Simulation summary

Ir₆MnMo (P-6m2, no. 187), 1 + 1 superlattice
functional: PBEsol
formation enthalpy: -0.24 eV per atom

AlFe₂Ni (F-43m, no. 216)
functional: PET-OMat-S (machine-learned potential)
formation enthalpy: -0.28 eV per atom

N₄NbSc₂Ta (P3m1, no. 156), 3 + 3 superlattice
functional: r2SCAN
formation enthalpy: -1.77 eV per atom

Au₃Bi₂In (I4/mmm, no. 139)
functional: PBEsol
formation enthalpy: -0.03 eV per atom

AlCu₂GaO₄ (P2/m, no. 10), 1 + 1 superlattice
functional: TPSS
remark: doubtful: it includes the strain energy of another functional's geometry
formation enthalpy: -1.73 eV per atom

Au₂Ba₂CdMg₄Zn (P4mm, no. 99), 1 + 1 superlattice
functional: PBEsol
formation enthalpy: -0.39 eV per atom

PoSSn₄Te₂ (Fmm2, no. 42)
functional: r2SCAN
formation enthalpy: -0.24 eV per atom

Al₃NiRu (Cmmm, no. 65), 1 + 1 superlattice
functional: r2SCAN
formation enthalpy: -0.61 eV per atom